At the HSE06 level, a tin–vacancy defect pair (Sn_Hf–V_O) in monoclinic HfO2 (P21/c, #14) (O site in a shell of 3 Hf, mean radius 2.08 Å, charge states +2 and +1 with net moments of 0 μB and 1 μB respectively, the +1 state being metastable) (remark: one charge is never the lowest (negative U); such barriers missed their lab check, and real ones can be far lower) shows a classical capture barrier from the configuration-coordinate curves (electron capture at charge +2) of 0.19 eV and a Marcus capture barrier (electron capture at charge +2) of 0.09 eV. According to HSE06, the tellurium–vacancy pair (Te_Si–V_Si) in Si (M_tot = 2 μ_B at q = 0, M_tot = 1 μ_B at q = -1) (remark: the spin is unsure; from an extrapolated curve; such barriers missed their lab check, and real ones can be far lower) has a classical capture barrier from the configuration-coordinate curves (electron capture at charge 0) of 0.00 eV and a classical capture barrier from the configuration-coordinate curves (hole capture at charge -1) of 1.12 eV. According to HSE06, nickel replacing silicon (Ni_Si) in 3C-SiC (M_tot = 2 μ_B at q = 0, M_tot = 3 μ_B at q = -1) (remark: such barriers missed their lab check, and real ones can be far lower) has a classical capture barrier from the configuration-coordinate curves (electron capture at charge 0) of 0.86 eV, a Marcus capture barrier (electron capture at charge 0) of 0.99 eV and a Marcus capture barrier (hole capture at charge -1) of 0.41 eV. According to HSE06, tellurium replacing oxygen (Te_O) in monoclinic Ga2O3 (at the O site with 3 Ga neighbors (average distance 1.91 Å), spin moment 1 μB in the +3 charge state and 0 μB in the +2 charge state) (remark: one charge is never the lowest (negative U); such barriers missed their lab check, and real ones can be far lower) has a classical capture barrier from the configuration-coordinate curves (electron capture at charge +3) of 0.63 eV and a Marcus capture barrier (electron capture at charge +3) of 0.57 eV. According to DD-r2SCAN, sodium replacing gallium (Na_Ga) in GaN (M_tot = 2 μ_B at q = 0, M_tot = 1 μ_B at q = -1) (remark: from an extrapolated curve; such barriers missed their lab check, and real ones can be far lower) has a classical capture barrier from the configuration-coordinate curves (electron capture at charge 0) of 1.50 eV and a classical capture barrier from the configuration-coordinate curves (hole capture at charge -1) of 0.27 eV. At the r2SCAN level, vanadium (V, which isn't a vacancy) on Si's site in alpha-quartz SiO2 (P3221) (net spin 1 μB at charge 0 and 2 μB at charge -1) (remark: such barriers missed their lab check, and real ones can be far lower) shows a classical capture barrier from the configuration-coordinate curves (electron capture at charge 0) of 0.23 eV, a Marcus capture barrier (electron capture at charge 0) of 0.22 eV and a Marcus capture barrier (hole capture at charge -1) of 2.05 eV. According to DD-r2SCAN, a vacancy on the hafnium sublattice (V_Hf) in HfSiO4 (I41/amd, #141) (M_tot = 1 μ_B at q = +1, M_tot = 0 μ_B at q = 0) (remark: the carrier changes its orbital on the way; from an extrapolated curve; such barriers missed their lab check, and real ones can be far lower) has a classical capture barrier from the configuration-coordinate curves (hole capture at charge 0) of 0.02 eV. According to HISS, a lithium–vacancy defect pair (Li_Zn–V_In) in InGaZnO4 (P2/m, #10) (with an ordered cation distribution, In sublattice site surrounded by 6 O at 2.19 Å on average, net spin moment 2 μB when the charge is -2 and 1 μB when it is -3) (remark: one charge is never the lowest (negative U); the pair isn't bound at some charges; such barriers missed their lab check, and real ones can be far lower) has a classical capture barrier from the configuration-coordinate curves (electron capture at charge -2) of 0.07 eV, a Marcus capture barrier (electron capture at charge -2) of 0.09 eV and a Marcus capture barrier (hole capture at charge -3) of 0.09 eV. At the HISS level, Zn on Si's site in β-Si3N4 (P63/m) (net spin 1 μB at charge +1 and 2 μB at charge 0) (remark: the spin is unsure; a lower electronic state was found; one vibration describes it poorly; the carrier changes its orbital on the way; from an extrapolated curve; such barriers missed their lab check, and real ones can be far lower) shows a classical capture barrier from the configuration-coordinate curves (hole capture at charge 0) of 0.61 eV. According to DD-r2SCAN, a vacancy of O in bixbyite In2O3 (Ia-3) (net spin 0 μB at charge +2 and 1 μB at charge +1) (remark: the host also self-traps holes; such barriers missed their lab check, and real ones can be far lower) has a classical capture barrier from the configuration-coordinate curves (hole capture at charge +1) of 1.55 eV. According to r2SCAN, rhodium replacing aluminum (Rh_Al) in α-Al2O3 (M_tot = 1 μ_B at q = -3, M_tot = 0 μ_B at q = -4) (remark: one charge is never the lowest (negative U); an unsure charge correction; such barriers missed their lab check, and real ones can be far lower) has a classical capture barrier from the configuration-coordinate curves (electron capture at charge -3) of 0.19 eV and a Marcus capture barrier (electron capture at charge -3) of 0.16 eV. At the HSE06 level, indium on the arsenic site (In_As) in CuAu-type InGaAs2 (M_tot = 1 μ_B at q = +1, M_tot = 0 μ_B at q = 0) (remark: such barriers missed their lab check, and real ones can be far lower) shows a classical capture barrier from the configuration-coordinate curves (electron capture at charge +1) of 0.04 eV, a Marcus capture barrier (electron capture at charge +1) of 0.06 eV, a classical capture barrier from the configuration-coordinate curves (hole capture at charge 0) of 0.00 eV and a Marcus capture barrier (hole capture at charge 0) of 0.00 eV.